First-principles data

crystal & space group & functional & L* value & CIE 1976 a* coordinate & yellowness (b*) & chroma C* \\
\hline
tetragonal CaIn$_{5}$Pd & P4/mmm & DFT (r2SCAN) & 89 & 0.00 & 6 & 6 \\
tetragonal InMg$_{2}$Pd$_{2}$ & P4/mbm & DFT (r2SCAN) & 87 & 2 & 7 & 7 \\
tetragonal Al$_{3}$NbZr$_{4}$ & P4/mmm & DFT (r2SCAN) & 82 & -3 & 3 & 4 \\
La4Se3 & R-3m & r2SCAN+rVV10 & 61 & 13 & 2 & 13 \\
tetragonal Cu$_{2}$SbY$_{5}$ & I4/mcm & DFT (r2SCAN) & 74 & 5 & 14 & 15 \\
Ba2Ru4Ge3As & Amm2 & DFT (r2SCAN) & 70 & -2 & 0.00 & 3 \\
orthorhombic CaGa$_{2}$Zn & Cmcm & DFT (r2SCAN) & 82 & 2 & -2 & 3 \\
Nb2W3Mo6 & C2/m & DFT (r2SCAN) & 81 & 1 & 1 & 2 \\
Zr2Ni9Zn & P4/mmm & DFT (r2SCAN) & 83 & 2 & 1 & 2 \\
cubic InMgPdY & F-43m & DFT (r2SCAN) & 66 & 16 & -4 & 17 \\
orthorhombic La$_{5}$Pt$_{6}$ & Cmmm & DFT (r2SCAN) & 74 & -1 & -3 & 3 \\
monoclinic Ag$_{4}$Au$_{5}$Pd$_{2}$ & C2/m & DFT (r2SCAN) & 82 & 2 & 7 & 7 \\
tetragonal PdPt$_{15}$Zn$_{4}$ & P4/mmm & DFT (r2SCAN) & 85 & 0.00 & 4 & 4 \\
cubic NiPtScZn & F-43m & DFT (r2SCAN) & 77 & -1 & 12 & 12 \\
rhombohedral BPd$_{6}$Sc$_{2}$ & R-3m & DFT (r2SCAN) & 81 & -4 & 0.00 & 4 \\
Mg2Ir3PtGe4 & P-4m2 & DFT (r2SCAN) & 79 & -4 & 1 & 4 \\
tetragonal ordered Zr$_{0.5}$Ti$_{0.5}$Cu$_{2}$ & P4/mmm & DFT (r2SCAN) & 77 & -1 & 4 & 4 \\
tetragonal OSc$_{2}$Y$_{2}$ & P4/mmm & DFT (r2SCAN) & 74 & -3 & 1 & 3 \\
tetragonal AlMoZn$_{2}$ & P4/mmm & DFT (r2SCAN) & 69 & 3 & -1 & 3 \\
hexagonal Au$_{2}$Hf$_{3}$NiZn$_{3}$ & P-62m & DFT (r2SCAN) & 80 & 1 & 1 & 2 \\
cubic CuFeHf$_{2}$ & Fm-3m & DFT (r2SCAN) & 75 & 1 & 5 & 5 \\
cubic In$_{2}$Pt & Fm-3m & DFT (r2SCAN) & 83 & 7 & 28 & 29 \\
Y2TiGaN & P4/mmm & DFT (r2SCAN) & 76 & 1 & 2 & 2 \\
SrLa3Pt8 & R3m & DFT (r2SCAN) & 78 & 5 & 3 & 6 \\
CaCu8Zn4 & I4/mmm & DFT (r2SCAN) & 89 & 2 & 8 & 8 \\
ErV2Al20 & Fd-3m & DFT (r2SCAN) & 85 & 0.00 & 2 & 2 \\
hexagonal CuRh$_{2}$Sr$_{4}$Zn & P-6m2 & r2SCAN+rVV10 & 75 & -3 & 3 & 5 \\
hexagonal In$_{3}$Mg$_{3}$Pd & P6$_{3}$/mmc & DFT (r2SCAN) & 90 & 0.00 & -2 & 2 \\
hexagonal InS$_{2}$Ta & P6$_{3}$/mmc & r2SCAN+rVV10 & 65 & 0.00 & -7 & 7 \\
CaFe3Si2 & P6/mmm & DFT (r2SCAN) & 76 & 5 & 0.00 & 5 \\
TaAlGe & C2/c & DFT (r2SCAN) & 75 & -1 & 4 & 4 \\
tetragonal Ir$_{5}$Pt & P4/mmm & DFT (r2SCAN) & 89 & 0.00 & 0.00 & 1 \\